{"compound": "alpha-quartz germanium oxide", "space_group": "P3121, #152", "system": "Vac_O–Vac_O, charge +1, spin 1/2, about C1 symmetry, nucleus: Ge with 2 O at 1.78 Å and 1 Ge at 2.56 Å, with the most spin", "method": "HSE06 hybrid DFT", "remark": "this charge is never the stable one", "e²qQ/h of ⁷³Ge [MHz]": 32.5, "asymmetry parameter η": 0.81, "net spin within the atom's Voronoi cell [electrons]": 0.503, "local s-channel spin population (PAW-sphere projection) [electrons]": 0.116, "PAW-sphere p spin population of the atom [electrons]": 0.178, "integrated d spin density inside the atomic PAW sphere [electrons]": 0.003}